Compound	Space group	Method	Result
LiYF4	I41/a	r2SCAN meta-GGA	elastic constant C16 12.9 GPa
Ba6IrIn2	#14	r2SCAN meta-GGA	elastic constant C44 11.1 GPa; elastic constant C55 9.5 GPa; elastic constant C66 8.9 GPa; elastic constant C15 -0.6 GPa; elastic constant C25 -0.1 GPa; elastic constant C35 0.1 GPa
Y3Sc3CoIn2	P-62m	r2SCAN meta-GGA	elastic constant C11 97.3 GPa; elastic constant C12 45.4 GPa; elastic constant C13 48.7 GPa; elastic constant C33 91.9 GPa; elastic constant C44 43.7 GPa
GeV2S4	#12	r2SCAN meta-GGA	elastic constant C11 97.2 GPa; elastic constant C12 26.8 GPa; elastic constant C13 33.9 GPa; elastic constant C22 128 GPa; elastic constant C23 36.5 GPa; elastic constant C33 136 GPa
HoCuPb	#186	r2SCAN meta-GGA	elastic constant C11 153 GPa; elastic constant C12 62.6 GPa; elastic constant C13 41.4 GPa; elastic constant C33 125 GPa; elastic constant C44 62.2 GPa
CaIrZn4	#51	r2SCAN meta-GGA	elastic constant C11 91.5 GPa; elastic constant C12 52.5 GPa; elastic constant C13 57.6 GPa; elastic constant C22 112 GPa; elastic constant C23 44.0 GPa; elastic constant C33 105 GPa
Ba2Mg7F18	P-1	r2SCAN meta-GGA	elastic constant C11 138 GPa; elastic constant C12 54.9 GPa; elastic constant C13 53.0 GPa; elastic constant C22 138 GPa; elastic constant C23 51.2 GPa; elastic constant C33 118 GPa
Mn3TiO8	#186	r2SCAN+U	elastic constant C11 302 GPa; elastic constant C12 93.8 GPa; elastic constant C13 89.5 GPa; elastic constant C33 212 GPa; elastic constant C44 68.3 GPa